Calculated properties

amorphous SiO₂ with a methylated surface, used as a model of SiOCH, having 2.8 Si-CH₃ and 1.4 OH per square nanometer, tricarbonyl(trimethylenemethane)ruthenium adsorbed on a full inhibitor layer of butyltrihydroxysilane (bound by Si(nBu)(OH)3 → SiC4H11O3* + H*; 2.8 per nm²), less one molecule per cell,, 1.45 nm² cell | r²SCAN+rVV10 (remark: not checked against measurements; one patch of a glass that a learned potential made; the slab may have a lower form) | molecular adsorption energy (negative if bound): -0.82 eV
bare Ru(0001), tricarbonyl(trimethylenemethane)ruthenium adsorbed on a full inhibitor layer of (dimethylamino)trimethylsilane (bound by SiMe3(NMe2) → SiC5H14N* + ½ H2; 1.9 per nm²), less one molecule per cell,, 1.57 nm² cell | rev-vdW-DF2//r²SCAN+rVV10 (remark: not checked against measurements) | molecular adsorption energy (negative if bound): -3.33 eV
clean W(110) surface, tetrakis(dimethylamido)molybdenum adsorbed on a full inhibitor layer of acetylacetone (enol) (bound by Hacac → C5H7O2* + ½ H2; 2.7 per nm²), 1.48 nm² cell | optB88-vdW//r²SCAN+rVV10 (remark: not checked against measurements) | molecular adsorption energy (negative if bound): -0.89 eV
amorphous HfO2 with 6.7 OH per nm², methoxo(methyl)bis(methylcyclopentadienyl)hafnium adsorbed on a full inhibitor layer of aniline (bound by aniline + OH* → C6H6N* + H2O; 4.2 per nm²), less one molecule per cell,, 1.19 nm² cell | r²SCAN+rVV10 (remark: not checked against measurements; one patch of a glass that a learned potential made) | molecular adsorption energy (negative if bound): -0.91 eV
amorphous Si₃N₄ with surface densities of 4.3 NH₂ and 4.3 NH per nm², MoO2Cl2 adsorbed on a full inhibitor layer of 2,2,6,6-tetramethyl-3,5-heptanedione (enol) (bound by Hthd + NH2* → C11H19O2* + NH3; 1.7 per nm²), 1.16 nm² cell | optB88-vdW//r²SCAN+rVV10 (remark: not checked against measurements; one patch of a glass that a learned potential made; the slab has a lower form) | molecular adsorption energy (negative if bound): -0.52 eV
bare TiN(100), (1-ethyl-1,4-cyclohexadiene)(ethylbenzene)ruthenium adsorbed on a full inhibitor layer of acetic acid (bound by AcOH → C2H3O2* + ½ H2; 5.6 per nm²), 1.78 nm² cell | rev-vdW-DF2//r²SCAN+rVV10 (remark: not checked against measurements; its electronic state is in doubt) | molecular adsorption energy (negative if bound): -0.46 eV
clean C54-TiSi₂(001), (dimethylamino)trimethylsilane adsorbed, 1.57 nm² cell | r²SCAN+rVV10 (remark: not checked against measurements; includes a rearrangement of the surface; the slab has a lower form) | molecular adsorption energy (negative if bound): -1.21 eV
amorphous Al2O3 with 7.2 OH per nm², HfCl4 adsorbed on a full inhibitor layer of aniline (bound by aniline + OH* → C6H6N* + H2O; 4.5 per nm²), less one molecule per cell,, 1.11 nm² cell | r²SCAN+rVV10 (remark: not checked against measurements; one patch of a glass that a learned potential made; the slab has a lower form) | molecular adsorption energy (negative if bound): -1.47 eV
amorphous Ta₂O₅ surface bearing 4.7 OH groups per nm², bis(tert-butylimido)bis(dimethylamido)molybdenum adsorbed, 1.27 nm² cell | HSE06-D3(BJ)//r²SCAN+rVV10 (remark: not checked against measurements; a lower, reacted state exists; crowded by its periodic images; one patch of a glass that a learned potential made; the slab has a lower form) | molecular adsorption energy (negative if bound): -2.06 eV
clean Cu(111) surface, Hf(NO3)4 adsorbed on a full inhibitor layer of aniline (bound by aniline → C6H6N* + ½ H2; 5.4 per nm²), less one molecule per cell,, 1.48 nm² cell | r²SCAN+rVV10 (remark: not checked against measurements) | molecular adsorption energy (negative if bound): -0.46 eV
AlN(0001), with NH2 on three in four of the top Al atoms and NH3 on the rest, HfI4 adsorbed, 1.00 nm² cell | optB88-vdW//r²SCAN+rVV10 (remark: not checked against measurements; the polar slab has an unscreened field) | molecular adsorption energy (negative if bound): -1.55 eV